| Formula | Symmetry | Case | Theory | Result |
|---|---|---|---|---|
| tetragonal Cu4OS3 | I-42m | 7.5 GPa | LDA | density of states within about 0.2 eV of the Fermi level 0.400 states/eV per atom |
| hexagonal germanium(IV) selenide (GeSe2) | P63mc | - | vdW-DF-cx | density of states within about 0.2 eV of the Fermi level 0.300 states/eV per atom |
| trigonal AlAs3Ga2 | P-3m1 | - | r2SCAN | density of states within about 0.2 eV of the Fermi level 0.465 states/eV per atom; Drude plasma energy (mean over directions) 6.840 eV; Drude plasma energy (in the basal plane) 6.897 eV; Drude plasma energy (along c) 6.723 eV; resistivity times mean free path, ρλ (mean over directions) 9.475 10⁻¹⁶ Ω m²; resistivity times mean free path, ρλ (in the basal plane) 9.348 10⁻¹⁶ Ω m² |
| cubic AuHfLi2 | F-43m | - | PBEsol | density of states within about 0.2 eV of the Fermi level 1.235 states/eV per atom; mean Fermi velocity 1.431 10⁵ m/s |